Calculated properties

| Crystal | Space group | Case | Method | Theoretical E_gap [eV] | measured |
|---|---|---|---|---|---|
| NaO₃Br(001) slab | P2₁3 | t_film = 13.3 Å | DFT-LDA | 4.4 | bulk NaO3Br (P213): optical gap 4.85 eV (single crystal, fundamental absorption, indirect transitions, optical absorption) |
| Ge | P43212 | (001) surface, 8.9 Å film, hydrogen-capped | HSE06@PBE | 1.8 | - |
| MgRuO₃ | R3c | - | hybrid DFT (HSE06) | 0.0 | - |
| KNa₂AuO | P4/mmm | - | DFT (PBE) | 0.5 | - |